amorphous HfO2 with 6.7 OH per nm², diethylzinc adsorbed on a full inhibitor layer of aniline (bound by aniline + OH* → C6H6N* + H2O; 4.2 per nm²), less one molecule per cell,, 1.19 nm² cell, gas at 10 Pa by transition-state theory on HSE06-D3(BJ)//r²SCAN+rVV10 (remark: not checked against measurements; one patch of a glass that a learned potential made; with estimated vibrations) => log10 of the equilibrium fractional coverage by the intact molecule at 250 °C, ignoring reactions -6.1